First-principles data

When hexagonal AuC2PTa4 [P-6m2, No. 187] is calculated with LDA, the E_f is -0.69 eV per atom. We ran HSE06 on trigonal ClF2Na3 [P-3m1, No. 164] and found that its E_f is -2.46 eV per atom. We ran r²SCAN on tetragonal K3LiS2 [P-4m2, No. 115] and found that its E_f is -1.18 eV per atom. We ran HSE06 on rhombohedral Ag3As2Na3 [R-3m, No. 166] and found that its E_f is -0.33 eV per atom. When TiSn [P63/mmc] is calculated with vdW-DF-C09, the E_f is -0.12 eV per atom. When tetragonal BGaLi2Se4 [I-4, No. 82] is calculated with r²SCAN, the E_f is -0.85 eV per atom. When monoclinic CuPSb2Ti2 [Cm, No. 8] is calculated with PBEsol, the E_f is -0.40 eV per atom. When trigonal As2BaLaPd2 [P-3m1, No. 164] is calculated with mBEEF (remark: doubtful: it includes the strain energy of another functional's geometry), the E_f is -1.28 eV per atom. We ran rev-vdW-DF2 on Ca4MgTe5 [R-3m] (remark: doubtful: it includes the strain energy of another functional's geometry) and found that its E_f is -1.53 eV per atom. We ran r²SCAN on monoclinic Ca3Cd2Se4Te [Cm, No. 8] and found that its E_f is -1.56 eV per atom. When tetragonal CuMg2Pd [P4/mmm, No. 123] is calculated with PBEsol, the E_f is -0.38 eV per atom. When SrRuIrS6 [P312] is calculated with HSE06, the E_f is -0.56 eV per atom. When LiMgPdSn-type CoFeSiV is calculated with PBEsol, the E_f is -0.54 eV per atom. We ran r²SCAN on AgAlTe2 [P-4m2] and found that its E_f is -0.41 eV per atom. When monoclinic Hf4Se3Te [C2, No. 5] is calculated with HSE06, the E_f is -1.15 eV per atom. We ran LDA on cubic LiOsPbTa [F-43m, No. 216] and found that its E_f is 0.00 eV per atom.